At the r2SCAN meta-GGA level, Zn-site Na in the core of the 30° Zn-core Shockley partial in ZnSe in F-43m, no. 216 (Burgers vector 1/6⟨112⟩, line along ⟨110⟩, glide plane (111), core structure: glide set, unreconstructed, one defect per 16.0 Å of line) (remark: this method missed its lab check in Si; includes the potential of a charged line, which depends on the cell) shows an Eb to the dislocation (q = -1, Eb > 0 attractive) of 0.93 eV.
According to r2SCAN meta-GGA, Ir-site Mg at the [1-10] symmetric tilt Σ3 (111) grain boundary in CsCl-type IrAl (substituting on the most open Ir site, one solute atom per 0.62 nm²) (remark: not checked against measurements) has a segregation energy from substitutional solution in the IrAl bulk (negative when the solute is bound) of -0.85 eV.
At the RPBE//r2SCAN+rVV10 level, the ligand transfer F* + Sn(acac)2 → acac* + SnF(acac), which hands acac to the added Hf atom (originally bonded to 6 F) on HfF4(100) plus one HfF4 unit (1.52 nm² cell) (remark: r2SCAN+rVV10 missed its lab check on barriers; a lower path may exist; a more strongly bound state lies off this path) shows an overall activation barrier including product desorption (maximum energy increase from any state to a subsequent one) of 0.09 eV.
According to rev-vdW-DF2, an adatom of phosphorus on the ZrSi2(021) surface terminated by silicon atoms (axes c < a < b, 1.6 P atoms/nm², most stable site) has a vertical offset of P above the highest atoms of the clean substrate of 0.89 Å, a r(P–nearest Si) of 2.23 Å and a Bader charge on P of -1.12 e.